Simulation summary

[r²SCAN] GaN (space group P63mc), recoiling Ga atom, wurtzite structure, bonded to 4 N, 192-atom cell at 0 K, kicked along [-0.52 1 -0.48 0.13], 41° from pointing at a bonded neighbour, on a line that passes 0.5 Å from the Ga atom 3.2 Å ahead, one trajectory after a recoil of 46.9 eV (remark: not checked against measurements): potential energy over the perfect crystal's (at the trajectory's highest frame) = 37.03 eV
[PBEsol on r²SCAN geometries] ordered In₀.₅Ga₀.₅As, primary In recoil, CuAu-type ordered zincblende, As_4 first-neighbour shell, 144 atoms, T = 0 K, direction [-0.52 -0.3 1] at 24° to the closest bond, passing 1.1 Å from the As atom 2.4 Å ahead, one MD run with a 17.2 eV recoil (remark: not checked against measurements): potential energy over the perfect crystal's (at the trajectory's highest frame) = 12.40 eV
[r²SCAN molecular dynamics] AlAs (space group F-43m), recoiling Al atom, bonded to 4 As, 144-atom cell at 0 K, kicked along [-1 -0.72 0.65], 11° from pointing at a bonded neighbour, on a line that passes 0.5 Å from the As atom 2.4 Å ahead, one trajectory after a recoil of 22.6 eV: potential energy over the perfect crystal's (at 37.59 fs) = 7.86 eV, potential energy over the perfect crystal's (at 54.05 fs) = 9.88 eV, potential energy over the perfect crystal's (at 81.35 fs) = 13.14 eV, potential energy over the perfect crystal's (at 123.89 fs) = 17.82 eV, potential energy over the perfect crystal's (at 182.15 fs) = 18.31 eV, potential energy over the perfect crystal's (at 272.01 fs) = 14.49 eV
[r²SCAN] Si₂N₂O (disilicon dinitride oxide), primary Si recoil, sinoite-type, a > b > c, 3 N + 1 O coordinated site, 200 atoms, T = 0 K, PKA direction [0.15 0.22 -1], 48° off the closest bond, passing 0.8 Å from the N atom 3.1 Å ahead, one run with a 61.6 eV recoil (remark: not checked against measurements): potential energy over the perfect crystal's (at the trajectory's highest frame) = 48.67 eV
[HSE06 on r²SCAN geometries] WSe2, recoiling Se atom, 2H polytype, bonded to 3 W, 150-atom cell at 0 K, at r2SCAN+rVV10's lattice, kicked about 3° off [0001], 47° from pointing at a bonded neighbour, on a line that passes 0.2 Å from the Se atom 3.3 Å ahead, one trajectory after a recoil of 42.8 eV (remark: not checked against measurements): potential energy over the perfect crystal's (at the trajectory's highest frame) = 33.43 eV
[r²SCAN molecular dynamics] Si₃N₄ (trisilicon tetranitride), primary N recoil, β-Si₃N₄, 3-fold-axis site, 3-coordinated (Si), 182 atoms at 0 K, PKA along hexagonal [-0.96 1 -0.04 0.97], 15° from the nearest bonded-neighbour direction, 0.5 Å impact parameter on the Si atom 1.7 Å ahead, single MD trajectory, ER = 42.8 eV: potential energy over the perfect crystal's (at 26.39 fs) = 24.81 eV, potential energy over the perfect crystal's (at 38.66 fs) = 29.97 eV, potential energy over the perfect crystal's (at 58.76 fs) = 33.39 eV, potential energy over the perfect crystal's (at 89.06 fs) = 29.12 eV, potential energy over the perfect crystal's (at 130.44 fs) = 23.50 eV, potential energy over the perfect crystal's (at 195.22 fs) = 23.33 eV
[PBEsol on r²SCAN geometries] AlF3, recoiling F atom, α-AlF3 structure, bonded to 2 Al, 176-atom cell at 0 K, kicked along [0.76 0.24 -1 0.91], 28° from pointing at a bonded neighbour, on a line that passes 0.7 Å from the F atom 5.0 Å ahead, one trajectory after a recoil of 46.9 eV (remark: not checked against measurements): potential energy over the perfect crystal's (at the trajectory's highest frame) = 28.79 eV
[r²SCAN molecular dynamics] HfO₂ (hafnium dioxide), primary Hf recoil, baddeleyite, monoclinic angle β = 99°, a < b < c, 7 O nearest neighbours, 192-atom box at 0 K, PKA ~3° off the line of a bond, moving toward that neighbour, 3° off the direction to a bonded neighbour, 112° from c, path passing 0.2 Å from the O atom 2.0 Å in front, single trajectory with a 51.4 eV PKA: potential energy over the perfect crystal's (at 92.81 fs) = 32.61 eV, potential energy over the perfect crystal's (at 139.21 fs) = 32.42 eV, potential energy over the perfect crystal's (at 206.61 fs) = 33.28 eV, potential energy over the perfect crystal's (at 311.6 fs) = 26.67 eV, potential energy over the perfect crystal's (at 465.35 fs) = 23.43 eV, potential energy over the perfect crystal's (at 694.09 fs) = 19.97 eV
[r²SCAN molecular dynamics] GaP (gallium(III) phosphide) (space group F4̄3m, cubic), primary P recoil, single 39.1 eV recoil along [0.32 -0.48 1] in a 144-atom cell at 0 K, 4-fold Ga coordination, launched 26° from the vector to a bonded neighbour, initial line of flight passing 1.0 Å from the Ga atom 2.1 Å ahead (remark: may be off, as a trajectory didn't conserve energy well): potential energy over the perfect crystal's (at 38.16 fs) = 12.85 eV, potential energy over the perfect crystal's (at 58.14 fs) = 19.30 eV, potential energy over the perfect crystal's (at 88.44 fs) = 22.61 eV, potential energy over the perfect crystal's (at 130.88 fs) = 26.64 eV, potential energy over the perfect crystal's (at 194.32 fs) = 27.93 eV, potential energy over the perfect crystal's (at 289.85 fs) = 21.07 eV
[r²SCAN molecular dynamics] AlSb (aluminium antimonide) (space group F4̄3m, cubic), primary Al recoil, single 20.6 eV recoil along [-1 0.15 0.55] in a 144-atom cell at 0 K, 4-fold Sb coordination, launched 46° from the vector to a bonded neighbour, initial line of flight passing 1.2 Å from the Sb atom 5.0 Å ahead: potential energy over the perfect crystal's (at 3.72 fs) = 0.75 eV, potential energy over the perfect crystal's (at 5.62 fs) = 1.60 eV, potential energy over the perfect crystal's (at 7.56 fs) = 2.65 eV, potential energy over the perfect crystal's (at 10.59 fs) = 4.14 eV, potential energy over the perfect crystal's (at 15.88 fs) = 4.62 eV, potential energy over the perfect crystal's (at 24.41 fs) = 4.92 eV
[r²SCAN] SiC (carborundum) (space group P6₃mc, hexagonal), primary C recoil, 4H, one of the inequivalent sites, 4 bonds to Si, 192-atom cell, T = 0 K, recoil ~3° off [101̄0], 59° off the vector to a bonded neighbor, impact parameter b = 0.7 Å for Si lying 3.5 Å ahead, E_PKA = 32.6 eV, single run (remark: not checked against measurements): potential energy over the perfect crystal's (at the trajectory's highest frame) = 26.20 eV
[HSE06 on r²SCAN geometries] MoS₂ (molybdenum(IV) sulfide), primary Mo recoil, 2H, PKA with 6 S neighbours, 150 atoms, T = 0 K, r2SCAN+rVV10 lattice, direction [-1 0.5 0.5 0.29], 24° from the closest bond vector, passing 1.0 Å from the S atom 2.2 Å ahead, one run with E_PKA = 20.6 eV (remark: not checked against measurements): potential energy over the perfect crystal's (at the trajectory's highest frame) = 17.13 eV
[r²SCAN molecular dynamics] InGaZnO4, recoiling O atom, layered, Ga/Zn-ordered structure, axes b < a < c, bonded to 3 In and 1 Zn, 182-atom cell at 0 K, kicked about 3° off [001], 60° from pointing at a bonded neighbour, on a line that passes 1.7 Å from the Zn atom 4.1 Å ahead, one trajectory after a recoil of 14.3 eV (remark: may be off, as a trajectory didn't conserve energy well): potential energy over the perfect crystal's (at 2.57 fs) = 0.75 eV, potential energy over the perfect crystal's (at 4.29 fs) = 1.79 eV, potential energy over the perfect crystal's (at 6.03 fs) = 2.98 eV, potential energy over the perfect crystal's (at 8.78 fs) = 4.67 eV, potential energy over the perfect crystal's (at 12.82 fs) = 6.23 eV, potential energy over the perfect crystal's (at 18.65 fs) = 7.05 eV